Simulation summary

Crystal & Symmetry & Case & Theory & Compression modulus [GPa] \\
\hline
Ca$_3$NSb & Pm$\bar{3}$m, cubic & -0.8% uniaxial strain along [001] & PBEsol & 64 \\
ordered PbSe$_{0.25}$S$_{0.75}$ & Pm$\bar{3}$m, cubic & - & PBEsol & 58 \\